{"formula": "a-InGaZnO₄ (cooling rate 270 K/ps)", "case": "pristine structure from quench run 3", "xc": "HSE06 ΔSCF on r²SCAN geometries", "remark": "such values missed their lab check; a learned potential made the glass", "change in the mean O 1s − In 3d binding energy difference relative to crystalline In₂O₃ [eV]": 0.02, "shift in mean XPS binding energy difference (O 1s − Ga 2p), referenced to crystalline β-phase Ga₂O₃ [eV]": -0.32, "change in the mean O 1s − Zn 2p binding energy difference relative to crystalline ZnO [eV]": -0.27}